According to DFT (PBEsol), the band of the rock of NH2 bonded to Si (the 2nd highest in wavenumber of 3 such; one mode per cell) at the reacting site after the step N-H* + Hf(NMe2)4 → N-Hf(NMe2)3* + HNMe2 on (0001) surface of β-Si3N4 bearing 6.0 NH2 and 6.0 NH per square nanometer (computational cell 1.5 nm² in area) (remark: not checked against measurements; the product may have lower forms) has an infrared band strength per cell for out-of-plane polarisation of 0.9 km/mol. According to r2SCAN+rVV10, a single Nb adatom on the Re(0001) surface (remark: this method missed its lab check on metal adatoms) has an energy change on adsorbing an isolated atom on the surface (negative if bound) of -6.160 eV. At the r2SCAN meta-GGA level, an Li atom occupying an W site in amorphous WSi2 (mean value over the sites sampled) (remark: not checked against measurements; a learned potential made the glass; some hops don't start from their lowest state; sites were chosen for an easy hop of the host's atom) shows an energy gained on bringing a W vacancy from far away to a neighbouring site of 0.20 eV, a migration barrier into a neighboring W vacancy of 0.59 eV and a vacancy-mechanism activation energy referenced to W self-diffusion, ΔE_m − E_b with E_b positive for attraction of -2.20 eV. According to RPBE, substitutional Cl (for Co) at the B20-CoSi/Ti (001)/(0001) coincidence interface (interfacial solute density of one atom per 1.15 nm², 6:15 surface cells in coincidence at 0°, titanium layer strained by 3.4% and -0.5%) (remark: not checked against measurements; an idealized interface, with no sites tried inside the Ti; the partner has distorted; a lower, rearranged form isn't counted; the interface was relaxed in a higher electronic state; the solute relaxes over 1 Å off that site) has an E_seg at the most stable segregation site, relative to a substitutional site in bulk CoSi (negative if bound) of -5.15 eV. At the HSE06 on r2SCAN geometries level, an extra Mo atom in amorphous Sc2O3 (charge +4, mean over cells) (remark: not checked against measurements; a learned potential made the glass; a lower path may be missing) shows a migration barrier over 10 Å from the lowest-energy site of 5.57 eV. According to PBE0-D3(BJ)/SMD//B3LYP-D4, H3O⁺-mediated Ge–Si bond hydrolysis in Ge(SiH3)2(OH)–SiH3 (SiGe cluster model) in aqueous solution (3 extra explicit water molecules, etchant 1 M, non-lowest alternative pathway, dissociative route) (remark: this method missed its lab check; rough, as a constrained structure stands in for a saddle; probably too high, as the hydronium must stay beside the bond; ωB97M-V's barriers for Ge and SiGe are far above those from measured etch rates) has a ΔG‡(25 °C, largest rise from reactants or any earlier minimum) of 185.7 kJ mol⁻¹. At the r2SCAN meta-GGA level, an In atom (bonded to 5 O; 3.57 Å from the defect) at an O vacancy holding one H (charge +1; as H on metal; the missing O was bonded to 2 In and 2 Zn; nearest metals Zn at 2.0 Å, In at 2.1 Å, Zn at 2.1 Å, In at 2.5 Å and Zn at 2.9 Å) in a-In-Zn-O (cation ratio In:Zn = 1:2) (remark: such values missed their lab check, which had only other elements; a learned potential made the glass) shows a nuclear quadrupole interaction constant C_Q(¹¹⁵In) of -187 MHz and a quadrupolar asymmetry parameter η_Q of 0.86. At the LAK on r2SCAN geometries level, a Zn atom (with a share of the trapped electrons; neighbours O at 1.96, 2.04 and 2.10 Å; nearest metal Ga at 2.44 Å; 3.69 Å from the defect) at interstitial H (charge -1; as a hydroxyl; nearest metals Ga at 2.4 Å, Zn at 2.5 Å, Zn at 2.5 Å, Zn at 2.7 Å and Zn at 2.7 Å) in a-Ga-Zn-O (cation ratio Ga:Zn = 1:2) (remark: such values missed their lab check; a learned potential made the glass; metals trap two of the electrons, and in HSE06 such forms are almost never as stable as charge +1; includes a lasting rearrangement of the glass) shows a C_Q (e²qQ/h) of ⁶⁷Zn of -18.8 MHz and a quadrupolar asymmetry parameter η_Q of 0.18. According to r2SCAN+rVV10 on rev-vdW-DF2 geometries, an ordered monolayer of C6H6O (R-OH → RO* + H*, R = phenyl, H* on a surface anion) on bare RuO2(110) (2.55 molecules per nm², 1 per cell) (remark: not checked against measurements; r2SCAN+rVV10's magnetism here may be an artefact) has a surface work function prior to functionalisation of 5.61 eV. According to HSE06 on r2SCAN geometries, Ir dopant at an Si lattice site, 1/2⟨110⟩{001} Lomer edge dislocation, in cubic Si (Fd-3m) (Burgers vector 1/2⟨110⟩, line along ⟨110⟩, glide plane (001), core structure: 5/7 ring, one defect per 15.4 Å of line) (remark: the same calculation in r2SCAN missed its lab check; may be much too strong, as the cell's other dislocations add to the shear; the crystal between the cell's cores is strongly sheared) has a binding energy to the dislocation (positive = attractive) at a Fermi level 0.23 eV above the VBM of 0.35 eV and a binding energy to the dislocation (positive = attractive) at a Fermi level 0.93 eV above the VBM of 1.20 eV. According to HSE06 on r2SCAN geometries, the 108 O atoms in a-In-Ga-O (cation ratio In:Ga = 2:1) (undefected host, quenched structure no. 6) (remark: such values missed their lab check; a learned potential made the glass) has a site-averaged absolute value of C_Q for ¹⁷O (all O sites) of 3.97 MHz, a mean absolute ¹⁷O quadrupolar coupling constant C_Q over the 58 sites coordinated by 3 metal atoms of 5.10 MHz and a mean absolute ¹⁷O quadrupolar coupling constant C_Q over the 50 sites coordinated by 4 metal atoms of 2.66 MHz. According to RPBE + harmonic transition-state theory on rescaled r2SCAN geometries and vibrations, migration of the boron interstitial in orthorhombic TiSi2 (Cmcm) (migration through the Si site with B kicking out its occupant, in the [001] direction of maximum diffusivity) (remark: not checked against measurements; one hop wasn't confirmed by a DFT saddle, so a barrier may be higher; most of the impurity would be trapped at vacancies, so a measured diffusivity would be lower; reaching this path from the most stable site may cost more) has a base-10 logarithm of the diffusivity D (m²/s) at 100 °C of -22.9, a base-10 logarithm of the diffusivity D (m²/s) at 400 °C of -15.4, a base-10 logarithm of the diffusivity D (m²/s) at 800 °C of -11.8, an Arrhenius activation energy E_a of diffusion at 400 °C of 1.26 eV and a log₁₀ of the diffusivity prefactor in m²/s at 400 °C of -6.0.